Computed values

When Hf on La's site next to Hf on La's site in hexagonal La2O3 (space group P-3m1) (charge -1, spin 1/2, about C1 symmetry, nucleus: La with 7 O at 2.29 to 2.66 Å, 6.62 Å from the atom with the most spin) is calculated with HSE06 hybrid DFT (remark: this charge is never the stable one; the cell is far too small for this state; the isotropic part lacks core polarization), the principal ¹³⁹La hyperfine value (smallest in size) is 21.7 MHz, the principal ¹³⁹La hyperfine value (middle in size) is 22.7 MHz and the principal ¹³⁹La hyperfine value (largest in size) is 23.3 MHz.